DFT results

Crystal & System & Theory & Remark & pre-modification ⟨ICOHP(In–P)⟩ over unbroken backbonds of outward-displaced surface In coordinated by 2 added F [eV] & Mean post-modification ICOHP of the unbroken back bonds to phosphorus for a lifted surface indium atom bonded to 2 of the added fluorine atoms [eV] \\
\hline
initially bare InP(110), after adsorbing 2.7 F per nm² & 1.47 nm² cell & r2SCAN+rVV10 & a rebuilt layer, which a real surface needn't reach; from a provisional projection & -5.07 & -4.36 \\